vanadium nitride (VN) (P-6m2), In dissolved, chemical-potential range limited by precipitation of the pure elements or by vacancies forming spontaneously, without other compounds as competing phases by r²SCAN (remark: not checked against measurements; a structure wasn't relaxed in its final electronic state) -> Q_int (equilibrium, V-rich, from the most stable site) 10.83 eV, Q_int (equilibrium, N-rich, from the most stable site) 13.54 eV
Mo adatom at a close-packed Pd(100) step by r2SCAN+rVV10 (remark: this method missed its lab check on barriers; the adatom is metastable, as it's lower once it enters or rearranges the surface; it may sink or react before it hops; the slab's magnetism may be an artefact) -> migration barrier on the upper terrace, by hopping 1.389 eV, Ea for hopping along the step foot 0.891 eV, activation energy for hopping down over the step edge, starting at the upper edge 1.403 eV, Ehrlich–Schwoebel barrier for hopping (step-descent saddle energy minus terrace saddle energy) 0.014 eV, push-out barrier for step descent, from the upper edge 1.403 eV, ES barrier for descent by exchange, E_saddle(step) − E_saddle(terrace) 0.014 eV
HfO2:Y,Nb (6.25 and 6.25 cat%, respectively) in the monoclinic P21/c phase, coherent with the (001) plane of the polar phase at -2% biaxial strain, in its own most stable orientation, one SQS supercell (Hf28Y2Nb2O64) by GGA-PBEsol (remark: not checked against measurements) -> energy referenced to the polar Pca21 film -43.3 meV per formula unit
p(2×1)-O/Mo(110) (0.5 ML, threefold hollow), Cl atom (bonded to Mo; one of 3 alike) of intact adsorbed MoOCl4, θ = 0.89 nm⁻² by PBEsol ΔSCF on r2SCAN+rVV10 geometries (remark: its lab check passed, but had no case like this; partly dissociated, with a bond stretched by over 18%; at best metastable, as a reacted form is lower) -> Cl 2p3/2 BE (vs. EF, one-point calibration to experiment) 197.81 eV
TaC(001)/Pca2_1-Hf0.5Zr0.5O2(001)/TaC(001) capacitor under short-circuit boundary conditions, d = 8 cation planes, ordered cation sublattice, B1-phase TaC strained to be commensurate with the film, one domain, abrupt junctions, P referred to the cubic fluorite parent phase by RPBE on r2SCAN+rVV10 geometries (remark: the same calculation in r2SCAN+rVV10 missed its lab check; the electrode is strained by up to 5.3%; includes any change in the interface's bonding) -> ΔΦB for electrons (P away from electrode − P toward electrode) 1.44 eV
otherwise uncovered Si0.5Ge0.5(001)-2×1, commensurate with the silicon lattice at −2.0% strain, reaction CH2* → CH* + H* (decomposition of an adsorbed fragment; the group's H moves to a surface Ge atom that is bonded to its site) bridging neighbouring atoms of two dimers in one row (Si and Si), in-plane supercell area 2.36 nm² by transition-state theory on RPBE//r2SCAN+rVV10 (remark: r2SCAN+rVV10 missed its lab check on barriers; a state with two lone dangling bonds may have a lower, spin-polarized form; one random arrangement of the alloy; other bonds change too; the path was followed in a higher electronic state) -> lg(k/s⁻¹) at 400 °C -1.2, lg(k/s⁻¹) at 600 °C 2.2, lg(k/s⁻¹) at 800 °C 4.3, lg(k/s⁻¹) at 1000 °C 5.8
the aqueous oxidation of the Si-H bond of SiH(SiH3)2-H (a cluster model of silicon) by HOCl, 3 further explicit waters, etchant at 1 mol/L, one-step oxidation by r2SCAN-D4/SMD//B3LYP-D4 (remark: this method missed its lab check) -> Gibbs energy of the transition state relative to the separated reactants (Si-O forms, H-O forms, Si-H breaks, O-Cl breaks and H transfer, 25 °C) 81.0 kJ/mol
second transition state for breaking the Si-N bond between Si(NHSiH3)(OH)2 and NHSiH3 by H3PO4 plus H3O⁺ in water, in a cluster model of silicon nitride, 3 further explicit waters, etchant at 1 mol/L, its parts already together, associative path; at this point: Si-N breaks by ωB97M-V/SMD//B3LYP-D4 -> WBI of the Si–N bond to the leaving group 0.17, intrinsic atomic orbital (IAO) charge on the Si center 1.86 e, intrinsic atomic orbital (IAO) charge of the departing nitrogen -0.99 e
ordered In0.25Al0.75P (P-43m), B interstitial, ordered alloy by r2SCAN with HSE06 band edges (remark: a lower state may be missing; such peaks were too low in GaN) -> emission peak energy for radiative hole capture in charge state 0 1.56 eV
Cu monomer at an A step (square microfacet) on Ag(111) by transition-state theory on PBEsol with r2SCAN+rVV10's prefactor (remark: the same calculation in r2SCAN+rVV10 missed its lab check on barriers) -> downhill hop rate across the step edge, per path, 25 °C 2000 s⁻¹, downhill hop rate across the step edge, per path, 100 °C 130000 s⁻¹, downhill hop rate across the step edge, per path, 250 °C 1.6e+07 s⁻¹, downhill hop rate across the step edge, per path, 400 °C 2.2e+08 s⁻¹
Sr-doped polar orthorhombic Hf0.5Zr0.5O2 (Pca2₁) with Sr on 6.25% of cation sites and charge-compensating vacancies on 3.12% of O sites, coherent with the (111) plane of the polar phase at 0% biaxial strain, in its own most stable orientation, one SQS supercell (Hf15Zr15Sr2O62) by GGA-PBEsol (remark: not checked against measurements) -> smallest of the three pseudocubic lattice parameters 5.042 Å, intermediate pseudo-cubic cell parameter 5.108 Å, longest pseudocubic axis 5.262 Å
amorphous In-Ga-Zn oxide (In:Ga:Zn = 2:1:3), In atom (with a share of the trapped electrons; neighbours O at 2.08, 2.12 and 2.31 Å; nearest metal Zn at 2.61 Å; 1.79 Å from the defect) at an O vacancy holding one H (charge -1; as H on metal; the missing O was bonded to 2 In and 2 Zn; nearest metals Zn at 1.7 Å, In at 1.8 Å, Zn at 2.0 Å, In at 2.4 Å and In at 3.5 Å) by r²SCAN (remark: such values missed their lab check, which had only other elements; a learned potential made the glass; it may ionize in a larger cell; metals trap two of the electrons, and in HSE06 such forms are almost never as stable as charge +1) -> ¹¹⁵In quadrupolar coupling constant C_Q -435 MHz, quadrupolar asymmetry parameter ηQ 0.61
elementary step SiF4* + * → SiF3* + F* on Mo5Si3(110) with Si termination by rev-vdW-DF2 (remark: not checked against measurements) -> ΔE_rxn (species adsorbed separately) -0.46 eV
Pd on Ti's site in amorphous Ru50Ti50, mean over sites by PBEsol on r2SCAN geometries (remark: the same calculation in r2SCAN missed its lab check; a learned potential made the glass; only 1 site gave a value; sites were chosen for an easy hop of the host's atom) -> relative activation energy for vacancy hopping vs Ti (barrier difference less binding) 0.02 eV
tantalum disilicide (TaSi2) (P6_222), bound B–vacancy pair, with the vacancy on the Ta site, by r2SCAN+rVV10 on rescaled r2SCAN geometries (remark: not checked against measurements) -> log₁₀ cv for 50% B trapping at 100 °C (cv in vacancies per host atom) -10.3, log₁₀ cv for 50% B trapping at 400 °C (cv in vacancies per host atom) -6.2, log₁₀ cv for 50% B trapping at 800 °C (cv in vacancies per host atom) -4.2
reaction Ru(CH3C(CH)CHC(CH2)CH3)* → Ru* + CH3C(CH)CHC(CH2)CH3* on Ru(10-15) precovered with 13.3 O per nm², slab cell with a surface area of 1.35 nm² by harmonic transition-state theory on rev-vdW-DF2 (remark: this method missed its lab check on clean surfaces' barriers; the layer rearranges into a higher form than its reference, and a lower one may exist; the search may have missed a lower arrangement of the layer) -> log10(kf/s⁻¹) at 200 °C -39.2, log10(kf/s⁻¹) at 300 °C -30.1, log10(kf/s⁻¹) at 400 °C -23.6, log10 of the reverse reaction rate per site in s⁻¹ at unit coverages and 300 °C -24.2